{"compound": "monoclinic hafnia", "space_group": "No. 14", "system": "Li_Hf, q = -1", "method": "r²SCAN", "Bader charge of O (one atom 2.6 Å from the defect's centre) [e]": -1.32, "Bader charge of Hf (mean over 2 atoms 3.2 Å from the defect's centre) [e]": 2.64, "Bader charge of Hf (mean over 2 atoms 3.5 Å from the defect's centre) [e]": 2.65, "Bader charge of O (mean over 2 atoms 3.5 Å from the defect's centre) [e]": -1.30, "Bader charge of O (mean over 2 atoms 3.6 Å from the defect's centre) [e]": -1.29, "Bader charge of Hf (one atom 3.6 Å from the defect's centre) [e]": 2.62}
{"compound": "pristine (0001) facet of α-phase Al2O3", "system": "surface O atom (bonded to 2 Al, and to Mo of the adsorbate; 0.1 Å below the adsorbate-free surface's top heavy atom) beside the adsorbed product of the step MoCl5 → MoCl4* + Cl*, coverage = 0.73/nm2", "method": "r²SCAN on r²SCAN+rVV10 geometries", "remark": "the product may have lower forms", "Bader charge of O (ground state) [e]": -1.23, "Bader charge of O (with the core hole, counting its charge) [e]": -0.81}